First-principles data

Crystal & System & Theory & Remark & Result \\
\hline
amorphous HfO2 with 6.7 OH per nm² & reaction [C6H5N]H* + Hf(NMe2)4 → [C6H5N]Hf(NMe2)3* + HNMe2 (Hf(NMe2)4 = tetrakis(dimethylamido)hafnium) at a full inhibitor layer of aniline (bound by aniline + OH* → C6H6N* + H2O; 4.2 per nm²), 1.19 nm² cell, gas at 10 Pa & transition-state theory on rev-vdW-DF2//r2SCAN+rVV10 & not checked against measurements; a higher saddle may lie on the way; an unconfirmed saddle; one patch of a glass that a learned potential made; with estimated vibrations & log10 of the net turnover frequency in s⁻¹ at 150 °C, neglecting competing reactions -20.8; log10 of the net turnover frequency in s⁻¹ at 250 °C, neglecting competing reactions -18.0; log10 of the net turnover frequency in s⁻¹ at 350 °C, neglecting competing reactions -16.1 \\
dehydrated amorphous SiO$_{2}$ with 1.4 free OH groups per nm² and strained, exposed Si atoms & reaction SiH3Cl → SiH3* + Cl* (opening one of the surface's Si-O bonds), supercell area 1.45 nm², p$_{gas}$ = 10 Pa & transition-state theory on rev-vdW-DF2//r2SCAN+rVV10 & this method missed its lab check on sticking probabilities; an unconfirmed saddle; one patch of a glass that a learned potential made; the product can fall back, so it assumes a further step that takes 1 s; the slab has a lower form; with estimated vibrations & log10 of the net turnover frequency in s⁻¹ at 150 °C, neglecting competing reactions 0.6; log10 of the net turnover frequency in s⁻¹ at 250 °C, neglecting competing reactions -1.6; log10 of the net turnover frequency in s⁻¹ at 350 °C, neglecting competing reactions -3.4; log10 of the net turnover frequency in s⁻¹ at 450 °C, neglecting competing reactions -4.7 \\
amorphous Al2O3 with 7.2 OH per nm² & reaction [C2F3O2]* + MoO2Cl2 → Cl* + [C2F3O2]MoO2Cl* at a full inhibitor layer of CF3COOH (bound by CF3COOH + OH* → C2O2F3* + H2O; 3.6 per nm²), 1.11 nm² cell, gas at 10 Pa & transition-state theory on optB88-vdW//r2SCAN+rVV10 & not checked against measurements; a chelated product may be lower; one patch of a glass that a learned potential made; other bonds change too; the product can fall back, so it assumes a further step that takes 1 s; the slab has a lower form; with estimated vibrations & log10 of the net turnover frequency in s⁻¹ at 250 °C, neglecting competing reactions -15.8; log10 of the net turnover frequency in s⁻¹ at 400 °C, neglecting competing reactions -15.3; log10 of the net turnover frequency in s⁻¹ at 550 °C, neglecting competing reactions -15.0 \\
bare TiN(100) & reaction C2H3O2* → C2H3O* + O* at a full inhibitor layer of acetic acid (bound by AcOH → C2H3O2* + ½ H2; 5.6 per nm²), 1.78 nm² cell & transition-state theory on r2SCAN+rVV10 & this method missed its lab check on layers' densities and losses; faster ways of decomposing weren't searched; the product can fall back, so it assumes a further step that takes 1 s; the products may lie far above their lowest places & log10 of the net turnover frequency in s⁻¹ at 150 °C, neglecting competing reactions -23.5; log10 of the net turnover frequency in s⁻¹ at 250 °C, neglecting competing reactions -19.0; log10 of the net turnover frequency in s⁻¹ at 350 °C, neglecting competing reactions -16.0; log10 of the net turnover frequency in s⁻¹ at 450 °C, neglecting competing reactions -13.8 \\
bare Mo(110) & reaction [C5H7O2]* + MoO2Cl2 → Cl* + [C5H7O2]MoO2Cl* at a full inhibitor layer of acetylacetone (enol) (bound by Hacac → C5H7O2* + ½ H2; 3.3 per nm²), 1.54 nm² cell, gas at 10 Pa & transition-state theory on optB88-vdW//r2SCAN+rVV10 & not checked against measurements; an unconfirmed saddle; the adsorbed precursor is ionized, so this holds only at about one per cell; the product can fall back, so it assumes a further step that takes 1 s; with estimated vibrations & log10 of the net turnover frequency in s⁻¹ at 250 °C, neglecting competing reactions -10.0; log10 of the net turnover frequency in s⁻¹ at 400 °C, neglecting competing reactions -10.9; log10 of the net turnover frequency in s⁻¹ at 550 °C, neglecting competing reactions -11.5 \\
clean W(110) & reaction C4H9* → C4H8 + H* at a full inhibitor layer of butanethiol (bound by BuSH → C4H9* + S* + ½ H2; 2.7 per nm²), 1.48 nm² surface unit cell & transition-state theory on optB88-vdW//r2SCAN+rVV10 & r2SCAN+rVV10 missed its lab check on layers' densities and losses; the loss may only thin the layer & log10 of the net turnover frequency in s⁻¹ at 150 °C, neglecting competing reactions 6.2; log10 of the net turnover frequency in s⁻¹ at 250 °C, neglecting competing reactions 8.5; log10 of the net turnover frequency in s⁻¹ at 350 °C, neglecting competing reactions 10.0; log10 of the net turnover frequency in s⁻¹ at 450 °C, neglecting competing reactions 11.0 \\
amorphous Si$_{3}$N$_{4}$ with 4.3×10¹⁴ cm⁻² NH$_{2}$ and 4.3×10¹⁴ cm⁻² NH & reaction triazole → C2H2N3* + H* (by N-H scission, opening one of the surface's Si-N bonds; triazole = 1,2,4-triazole), supercell area 1.16 nm², p$_{gas}$ = 10 Pa & transition-state theory on rev-vdW-DF2//r2SCAN+rVV10 & this method missed its lab check on sticking probabilities; a lower path may exist; an unconfirmed saddle; its edge-sharing tetrahedra may be unusually reactive; one patch of a glass that a learned potential made; the product can fall back, so it assumes a further step that takes 1 s; the slab has a lower form; with estimated vibrations & log10 of the net turnover frequency in s⁻¹ at 150 °C, neglecting competing reactions -4.2; log10 of the net turnover frequency in s⁻¹ at 250 °C, neglecting competing reactions -6.0; log10 of the net turnover frequency in s⁻¹ at 350 °C, neglecting competing reactions -7.3; log10 of the net turnover frequency in s⁻¹ at 450 °C, neglecting competing reactions -8.2 \\
wurtzite-structure (B4) CoO(0001) with 5.7 bridging OH per nm², standing in for the native oxide of cobalt & reaction Ru(EtCp)2 → C14H17Ru* + H* (by C-H scission; Ru(EtCp)2 = bis(ethylcyclopentadienyl)ruthenium) at a full inhibitor layer of butanethiol (bound by BuSH + OH* → C4H9S* + H2O; 5.7 per nm²), less one molecule per cell,, supercell area 1.40 nm², p$_{gas}$ = 10 Pa & transition-state theory on optB88-vdW//r2SCAN+rVV10 & not checked against measurements; from a constrained structure, not a true saddle; the final products' energy is unknown; this method nearly closes the oxide's gap; with estimated vibrations & log10 of the net turnover frequency in s⁻¹ at 150 °C, neglecting competing reactions -30.5; log10 of the net turnover frequency in s⁻¹ at 250 °C, neglecting competing reactions -24.9; log10 of the net turnover frequency in s⁻¹ at 350 °C, neglecting competing reactions -21.1 \\
clean Cu(111) & reaction [C2H5O]* + Hf(OtBu)4 → OtBu* + [C2H5O]Hf(OtBu)3 (Hf(OtBu)4 = tetrakis(tert-butoxo)hafnium) at a full inhibitor layer of ethanol (bound by EtOH → C2H5O* + ½ H2; 4.7 per nm²), less one molecule per cell,, supercell area 1.48 nm², p$_{gas}$ = 10 Pa & transition-state theory on optB88-vdW//r2SCAN+rVV10 & not checked against measurements; from a constrained structure, not a true saddle; with estimated vibrations & log10 of the net turnover frequency in s⁻¹ at 150 °C, neglecting competing reactions -3.0; log10 of the net turnover frequency in s⁻¹ at 250 °C, neglecting competing reactions -3.3; log10 of the net turnover frequency in s⁻¹ at 350 °C, neglecting competing reactions -3.4 \\
hydroxylated monoclinic ZrO2(-111), with 4.5 bridging OH per nm² & reaction C4H12NOSi* + H* → C4H13NOSi at a full inhibitor layer of bis(dimethylamino)dimethylsilane (bound by SiMe2(NMe2)2 + H* → SiC4H12N* + C2H7N; 2.3 per nm²), 1.33 nm² cell & transition-state theory on r2SCAN+rVV10 & this method missed its lab check on layers' densities and losses & log10 of the net turnover frequency in s⁻¹ at 150 °C, neglecting competing reactions -7.9; log10 of the net turnover frequency in s⁻¹ at 250 °C, neglecting competing reactions -2.4; log10 of the net turnover frequency in s⁻¹ at 350 °C, neglecting competing reactions 1.3; log10 of the net turnover frequency in s⁻¹ at 450 °C, neglecting competing reactions 3.9 \\
clean Ru(0001) & reaction [C5H6O2]H* + Hf(NEtMe)4 → [C5H6O2]Hf(NEtMe)3* + HNEtMe (Hf(NEtMe)4 = tetrakis(ethylmethylamido)hafnium) at a full inhibitor layer of acetylacetone (enol) (bound by Hacac → C5H7O2* + ½ H2; 2.5 per nm²), less one molecule per cell,, supercell area 1.57 nm², p$_{gas}$ = 10 Pa & transition-state theory on rev-vdW-DF2//r2SCAN+rVV10 & not checked against measurements; with estimated vibrations & log10 of the net turnover frequency in s⁻¹ at 150 °C, neglecting competing reactions 3.9; log10 of the net turnover frequency in s⁻¹ at 250 °C, neglecting competing reactions 2.2; log10 of the net turnover frequency in s⁻¹ at 350 °C, neglecting competing reactions 0.8 \\